Computed values

At the r2SCAN+rVV10 level, the removal of one surface atom as TiCl4(g) on initially bare tetragonal SrTiO3(001), TiO2-ended, after replacing 7.4 O per nm² by 2 Cl each (1.21 nm² cell) (remark: not checked against measurements; a rebuilt layer, which a real surface needn't reach; an upper bound) shows a removal energy at the easiest site found, with any ligands taken from the surface of 1.87 eV. According to r2SCAN ΔSCF on r2SCAN+rVV10 geometries, an N atom (in C3H10NSi; bonded to H and Si, and to Ti of the surface) of the adsorbed product of the step SiMe3(NHSiMe3) → SiMe3* + NHSiMe3* on clean (100) surface of TiN (0.86 nm⁻² coverage) (remark: its lab check passed, but had no case like this; the program warned about the relaxation's electronic state; the product may have lower forms) has an initial-state N 1s chemical shift referenced to the substrate signal of -1.13 eV. According to PBEsol, S substituting for Ni at the coincidence interface of Si-terminated NiSi2(111) with N-terminated TiN(111) (one solute atom per 0.88 nm², matched at 7:12 surface cells, rotated by 10.9°, TiN strained by -2.8% and -2.8%) (remark: not checked against measurements; an idealized interface, with no sites tried inside the TiN) has an energy change on moving the solute from a substitutional site in bulk NiSi<sub>2</sub> to the most stable segregation site of -3.17 eV. According to TASK, an O vacancy near the interface of amorphous SiO2 on amorphous InGaZnO4 (model 2) (5.7 Å into the amorphous SiO2 from interface 2, at a site bonded to 2 Si) (remark: one site in one model; a metastable level in HSE06; a lower state of another sort isn't counted; not converged with the cell's size; the same calculation in HSE06 missed its lab check) has a defect level (+2/+1) above E<sub>V</sub> of a-InGaZnO<sub>4</sub> of 1.65 eV. According to r2SCAN + T-matrix and Boltzmann transport, an Ag-on-Zn substitution (Ag<sub>Zn</sub>) in GaInZnO<sub>4</sub> (R3m) (ordered approximant, +1 charged defect, excl. free-carrier scattering, directional avg.) (remark: this method missed its lab check on dopants that give free carriers; the defect's scattering is probably a little low; the real, disordered material conducts heat much less well) has a defect concentration giving Δκ<sub>L</sub>/κ<sub>L</sub>,0 = −10% at 300 K of 2.3e+19 per cm³ and a defect concentration giving Δκ<sub>L</sub>/κ<sub>L</sub>,0 = −50% at 300 K of 6.7e+20 per cm³. At the level of a mean-field microkinetic model on rev-vdW-DF2 (worse than guessing on published processes), thermal ALD of Ni on Ni(111) from Ni(dmap)2, then H2 (doses: 10 Pa for 2 s then 100 Pa for 10 s, with 5 s purges, dmap: 1-dimethylamino-2-propoxide) (remark: this model missed its lab check; may miss an oxide, with no Hubbard U; the model has no sink for the precursor's carbon, so any that stays limits growth; unlimited, CVD-like growth from an endless supply of gas, with solid C favoured) shows a net per-cycle Ni growth at 400 °C of 48 atoms/nm². At the TASK on r2SCAN geometries level, InP (F-43m) with Sn on 3.12% of the P sites (6.1×10²⁰ cm⁻³) (periodic array of neutral dopants, at the undoped r2SCAN+rVV10 lattice, no spin-orbit coupling) (remark: not checked against measurements; its carriers are neither clearly free nor bound; the valence band edge is ill-defined) shows a mean energy of the majority-spin Sn p level in the valence band (above the valence band edge) of -0.11 eV, a bottom of the majority-spin Sn p level in the valence band (above the valence band edge) of -0.30 eV, a top of the majority-spin Sn p level in the valence band (above the valence band edge) of 0.12 eV, a filling of the majority-spin Sn p level in the valence band of 100 % and a share on Sn of the majority-spin Sn p level in the valence band of 27 %. At the PBEsol level, the band of the O-H stretch of OH bonded to Hf and Si (one mode per cell) at the reacting site after the step O-H* + Hf(NEt2)4 → O-Hf(NEt2)3* + HNEt2 on α-cristobalite SiO2(101) with 4.9 single silanols per nm² (1.6 nm² cell) (remark: not checked against measurements; the product may have lower forms) shows an I<sub>IR</sub> per cell (E ⊥ surface) of 31 km/mol. According to optB86b-vdW, α-In<sub>2</sub>Se<sub>3</sub>-structured bilayer In<sub>2</sub>Te<sub>3</sub> with cation coordination 4-6-6-4 and site sequence AbBcA BaCcB from bottom to top (stacking written from the bottom layer up, anion sites capitalized) (remark: not checked against measurements; a layer's own planes slip at some shifts, so it may keep its form only by symmetry) has a calculated E<sub>gap</sub> of 0.35 eV. According to HSE06, the Ti–Mg complex (Ti<sub>Hf</sub>–Mg<sub>Hf</sub>) in polar orthorhombic HfO<sub>2</sub> (Pca2<sub>1</sub>) (charge -1, spin 1/2, about C1 symmetry, nucleus: O with 3 Hf at 2.03 to 2.22 Å, 2.58 Å from the atom with the most spin) (remark: this charge is never the stable one; the electron may be partly the host's own) has a ¹⁷O Fermi contact term of -13.6 MHz, a ¹⁷O anisotropic HFCC A<sub>aniso</sub> (A∥ = A<sub>iso</sub> + 2A_aniso) of -12.3 MHz, a quadrupolar coupling constant χ of oxygen-17 of 2.04 MHz, an asymmetry parameter of the electric-field-gradient (EFG) tensor of 0.57, a net spin within the atom's Voronoi cell of 0.069 electrons and a s-orbital spin population in the atom's PAW sphere of 0.002 electrons. According to PBEsol, substitutional Pd (Mo site) at the mixed-character 1/2⟨111⟩ dislocation with 71° between line and Burgers vector in Mo (Im-3m) (dislocation with b = 1/2⟨111⟩ lying along ⟨111⟩ in the (110) slip plane, defect–image distance 8.1 Å along the line) has a Pd nearest-neighbour distance in bulk of 2.75 Å and a Löwdin charge of Pd in the bulk of 0.27 e. According to rev-vdW-DF2//r2SCAN+rVV10, the reaction Si-H* + Mn(EtCp)2 → Si-Mn(EtCp)* + EtCpH (ligand exchange on a hydrogen-ended surface) on silicon (100)-(2×1) surface, dimer dangling bonds each saturated by one H (cell cross-section 1.18 nm² parallel to the surface) (remark: not checked against measurements; the gas's spin state is unsure) has a binding energy before reaction (negative if bound) of -1.82 eV and a reaction energy from separated reactants to separated products of 0.02 eV.